r2SCAN+rVV10 gives Ba2HFBr2 in P-4m2 a volume of 25 Å³ per atom.
MACE-MPA-0+D3(BJ) (machine-learned potential) gives Y4O4IBr3 in Cm a bulk modulus of 32 GPa.